{"formula": "monoclinic YScAlN3", "sg": "C2/m, No. 12", "case": "P = 3 GPa", "xc": "PBE", "distance from yttrium to the furthest atom in its first coordination sphere [Å]": 2.496, "relative change in volume ΔV/V0 [%]": -1.706}
{"formula": "M'-YTaO4", "sg": "P2/c, No. 13", "case": "P = 7.5 GPa", "xc": "PBE", "distance from yttrium to the furthest atom in its first coordination sphere [Å]": 2.459, "relative change in volume ΔV/V0 [%]": -4.908}
{"formula": "monoclinic YSc2InN4", "sg": "P2/m, No. 10", "case": "under biaxial strain of +2.4% in the (001) plane", "xc": "r2SCAN", "distance from yttrium to the furthest atom in its first coordination sphere [Å]": 2.411, "relative change in the (001) interplanar spacing [%]": -1.120}
{"formula": "orthorhombic Y2TaNbO8", "sg": "C222, No. 21", "case": "uniaxially strained by +2.4% along [001]", "xc": "PBE", "distance from yttrium to the furthest atom in its first coordination sphere [Å]": 2.170, "mean transverse normal strain [%]": -0.996}
{"formula": "monoclinic YAlTaNbO8", "sg": "P2, No. 3", "case": "uniaxially strained by +2% along [010]", "xc": "PBE", "distance from yttrium to the furthest atom in its first coordination sphere [Å]": 2.322, "mean transverse normal strain [%]": -0.547}
{"formula": "orthorhombic Y2Fe5Ni5", "sg": "Amm2, No. 38", "case": "under biaxial strain of +3% in the (001) plane", "xc": "PBE", "distance from yttrium to the furthest atom in its first coordination sphere [Å]": 3.249, "relative change in the (001) interplanar spacing [%]": -2.674}
{"formula": "monoclinic In2YAl3N6", "sg": "Cm, No. 8", "case": "under biaxial strain of -1% in the (001) plane", "xc": "PBEsol", "distance from yttrium to the furthest atom in its first coordination sphere [Å]": 2.217, "relative change in the (001) interplanar spacing [%]": 0.929}
{"formula": "monoclinic In2GaYN4", "sg": "Pm, No. 6", "case": "P = 6 GPa", "xc": "r2SCAN", "distance from yttrium to the furthest atom in its first coordination sphere [Å]": 2.280, "relative change in volume ΔV/V0 [%]": -3.919}
{"formula": "monoclinic Sc5YN6", "sg": "C2/m, No. 12", "case": "uniaxially strained by +2% along [100]", "xc": "PBEsol", "distance from yttrium to the furthest atom in its first coordination sphere [Å]": 2.376, "mean transverse normal strain [%]": -0.383}
{"formula": "monoclinic Y3Sc4N7", "sg": "Cm, No. 8", "case": "under biaxial strain of -3% in the (001) plane", "xc": "r2SCAN", "distance from yttrium to the furthest atom in its first coordination sphere [Å]": 2.400, "relative change in the (001) interplanar spacing [%]": 1.506}
{"formula": "orthorhombic YAlO3", "sg": "Imma, No. 74", "case": "uniaxially strained by -0.75% along [001]", "xc": "PBEsol", "distance from yttrium to the furthest atom in its first coordination sphere [Å]": 2.322, "mean transverse normal strain [%]": 0.220}